| Formula | Symmetry | Case | Theory | Remark | Result |
|---|---|---|---|---|---|
| AlSb | F-43m | 90° Shockley partials, Burgers vector 1/6⟨112⟩, line along ⟨110⟩, glide plane (111), core structure: glide set, with the single-period reconstruction, dipole array with cores 21 Å apart | dielectric-dependent r2SCAN hybrid on r2SCAN geometries | not checked against measurements; the cell has little or no gap, so it may not be converged; an electronic state is unsure | total energy per unit length of dislocation line, E_core + Eel + ESF, Al/Sb core average 0.513 eV/Å |
| InN | P63mc | 1/6⟨2-203⟩ Frank–Shockley partial, partial with b = 1/6⟨2-203⟩ bounding a (0001) stacking fault, ξ ∥ ⟨11-20⟩, lowest-energy core of those found, dipole supercell with cores 15 Å apart | LAK on r2SCAN geometries | not checked against measurements; the cell has little or no gap, so it may not be converged | total energy per unit length of dislocation line, E_core + Eel + ESF, In/N core average 1.395 eV/Å |
| CdTe | F-43m | full 60° dislocation, Burgers vector 1/2⟨110⟩, line along ⟨110⟩, glide plane (111), core structure: glide set, with a 5/7 ring and a single period, dipole array with cores 22 Å apart | dielectric-dependent r2SCAN hybrid on r2SCAN geometries | not checked against measurements | average dislocation energy per unit length for the cadmium and tellurium cores, core and elastic terms included 0.601 eV/Å |
| AlAs | F-43m | interstitial-type Frank partial dislocation, Burgers vector b = 1/3⟨111⟩, dislocation line ∥ ⟨110⟩, stacking fault plane (111), most stable core found, periodic dipole array, core–core distance 19 Å | dielectric-dependent r2SCAN hybrid on r2SCAN geometries | not checked against measurements; the cell has little or no gap, so it may not be converged; a split core, whose energy depends on the cell | total energy per unit length of dislocation line, E_core + Eel + ESF, Al/As core average 1.073 eV/Å |
| BN | F-43m | Frank partial of interstitial type, Burgers vector 1/3⟨111⟩, line along ⟨110⟩, fault plane (111), lowest core structure found, dipole array with cores 12 Å apart | HSE06 on r2SCAN geometries | not checked against measurements; the cell has little or no gap, so it may not be converged | total energy per unit length of dislocation line, E_core + Eel + ESF, B/N core average 4.039 eV/Å |
| BP | F-43m | perfect dislocation of pure screw character, Burgers vector 1/2⟨110⟩, line along ⟨110⟩, core structure: shuffle set, in the middle of a six-membered ring, dipole array with cores 16 Å apart | HSE06 on r2SCAN geometries | not checked against measurements | dislocation line energy (core + elastic) 2.013 eV/Å |
| GaN | P63mc | threading edge (a-type) dislocation, Burgers vector 1/3⟨11-20⟩, line along [0001], glide plane (1-100), core structure: 8 ring, dipole array with cores 18 Å apart | dielectric-dependent r2SCAN hybrid on r2SCAN geometries | not checked against measurements | dislocation line energy (core + elastic) 2.537 eV/Å |
| Ge | Fd-3m | full 60° dislocation, Burgers vector 1/2⟨110⟩, line along ⟨110⟩, glide plane (111), core structure: glide set, with a 5/7 ring and a single period, dipole array with cores 20 Å apart | DFT-r2SCAN | not checked against measurements; the cell has little or no gap, so it may not be converged | dislocation line energy (core + elastic) 1.014 eV/Å |
| AlN | P63mc | threading edge dislocation (TED), Burgers vector 1/3⟨11-20⟩, line along [0001], glide plane (1-100), core structure: 5/7 ring, dipole array with cores 18 Å apart | dielectric-dependent r2SCAN hybrid on r2SCAN geometries | not checked against measurements | dislocation line energy (core + elastic) 3.091 eV/Å |
| Hf | P63/mmc | prism-plane a-type edge dislocation, b = 1/3⟨11-20⟩, line direction [0001], slip plane (1-100), dislocation dipole with 24 Å core separation | RPBE on PBEsol geometries | not checked against measurements | dislocation line energy (core + elastic) 0.905 eV/Å |
| TeZn | F-43m | vacancy Frank partial, Burgers vector b = 1/3⟨111⟩, dislocation line ∥ ⟨110⟩, stacking fault plane (111), most stable core found, periodic dipole array, core–core distance 20 Å | dielectric-dependent r2SCAN hybrid on r2SCAN geometries | not checked against measurements; a split core, whose energy depends on the cell | total energy per unit length of dislocation line, E_core + Eel + ESF, Te/Zn core average 0.744 eV/Å |
| AsB | F-43m | vacancy Frank partial, Burgers vector 1/3⟨111⟩, line along ⟨110⟩, fault plane (111), core structure: 5/7 ring, with every atom fourfold, dipole array with cores 14 Å apart | dielectric-dependent r2SCAN hybrid on r2SCAN geometries | not checked against measurements; the cell has little or no gap, so it may not be converged; an electronic state is unsure | total energy per unit length of dislocation line, E_core + Eel + ESF, As/B core average 2.062 eV/Å |
| AlP | F-43m | full 60° dislocation, Burgers vector 1/2⟨110⟩, line along ⟨110⟩, glide plane (111), core structure: glide set, with a 5/7 ring and a single period, dipole array with cores 19 Å apart | HSE06 on r2SCAN geometries | not checked against measurements | average dislocation energy per unit length for the aluminum and phosphorus cores, core and elastic terms included 1.127 eV/Å |
| SeZn | F-43m | full 60° dislocation, 1/2⟨110⟩(111) slip system, line along ⟨110⟩, most stable core structure found, dipole array with a core–core distance of 19 Å | dielectric-dependent r2SCAN hybrid on r2SCAN geometries | not checked against measurements; the cell has little or no gap, so it may not be converged; a split core, whose energy depends on the cell | average dislocation energy per unit length for the selenium and zinc cores, core and elastic terms included 0.820 eV/Å |
| Rh | Fm-3m | 1/2⟨110⟩ edge dislocation, Burgers vector 1/2⟨110⟩, line along ⟨112⟩, glide plane (111), dipole array with cores 24 Å apart | DFT-PBEsol | not checked against measurements | dislocation line energy (core + elastic) 1.591 eV/Å; coefficient of ln(R/rc) in the elastic energy per unit length 0.822 eV/Å; excess volume per unit length of dislocation line 3.3 Å³/Å |
| V | Im-3m | 1/2⟨111⟩ 71° mixed dislocation, Burgers vector 1/2⟨111⟩, line along ⟨111⟩, glide plane (110), dipole array with cores 21 Å apart | RPBE on PBEsol geometries | not checked against measurements | dislocation line energy (core + elastic) 0.546 eV/Å |
| GaSb | F-43m | 90° Shockley partial, Burgers vector 1/6⟨112⟩, line along ⟨110⟩, glide plane (111), core structure: glide set, with the single-period reconstruction, dipole array with cores 21 Å apart | HSE06 on r2SCAN geometries | not checked against measurements; the cell has little or no gap, so it may not be converged; an electronic state is unsure | total energy per unit length of dislocation line, E_core + Eel + ESF, Ga/Sb core average 0.474 eV/Å |
| InAs | F-43m | Frank partial of interstitial type, Burgers vector 1/3⟨111⟩, line along ⟨110⟩, fault plane (111), lowest core structure found, dipole array with cores 22 Å apart | HSE06 on r2SCAN geometries | not checked against measurements; the cell has little or no gap, so it may not be converged | total energy per unit length of dislocation line, E_core + Eel + ESF, As/In core average 0.800 eV/Å |
| CSi | F-43m | 90° Shockley partials, Burgers vector 1/6⟨112⟩, line along ⟨110⟩, glide plane (111), core structure: glide set, with the single-period reconstruction, dipole array with cores 15 Å apart | HSE06 on r2SCAN geometries | not checked against measurements | total energy per unit length of dislocation line, E_core + Eel + ESF, C/Si core average 1.397 eV/Å |
| InP | F-43m | full 60° dislocation, Burgers vector 1/2⟨110⟩, line along ⟨110⟩, glide plane (111), core structure: glide set, with a 5/7 ring and a single period, dipole array with cores 20 Å apart | HSE06 on r2SCAN geometries | not checked against measurements | average dislocation energy per unit length for the indium and phosphorus cores, core and elastic terms included 0.841 eV/Å |
| OZn | P63mc | 30° basal-plane Shockley partial, Burgers vector 1/3⟨1-100⟩, line along ⟨11-20⟩, glide plane (0001), core structure: glide set, unreconstructed, dipole array with cores 15 Å apart | dielectric-dependent r2SCAN hybrid on r2SCAN geometries | not checked against measurements | total energy per unit length of dislocation line, E_core + Eel + ESF, O/Zn core average 0.458 eV/Å |
| C | Fd-3m | vacancy Frank partial, Burgers vector 1/3⟨111⟩, line along ⟨110⟩, fault plane (111), core structure: 5/7 ring, with every atom fourfold, dipole array with cores 11 Å apart | dielectric-dependent r2SCAN hybrid on r2SCAN geometries | not checked against measurements | E_core + Eel + ESF per unit length of dislocation 4.007 eV/Å |
| GaP | F-43m | perfect 60° dislocation, Burgers vector 1/2⟨110⟩, line along ⟨110⟩, glide plane (111), core structure: glide set, with a 5/7 ring and a single period, dipole array with cores 19 Å apart | dielectric-dependent r2SCAN hybrid on r2SCAN geometries | not checked against measurements | average dislocation energy per unit length for the gallium and phosphorus cores, core and elastic terms included 1.127 eV/Å |
| Al | Fm-3m | Lomer edge dislocation, Burgers vector 1/2⟨110⟩, line along ⟨110⟩, glide plane (001), core structure: spread on (001), dipole array with cores 42 Å apart | r2SCAN on PBEsol geometries | not checked against measurements | dislocation line energy (core + elastic) 0.935 eV/Å |